DFT results

RuCuBi2O6 (R3), at 4 GPa / optPBE-vdW (remark: not the ground state) / calculated E_gap: 0.00 eV
InGaAlAs3 (C2221) / HSE06 / calculated E_gap: 1.38 eV